Calculated properties

When cleavage on the (110) plane of rhodium aluminide (RhAl) (Pm-3m, no. 221) (interlayer spacing 2.10 Å at the cut, mixed Rh/Al termination on both faces) is calculated with r2SCAN, the broken-bond density is 63.9 per nm² and the longitudinal elastic constant normal to the plane is 376 GPa.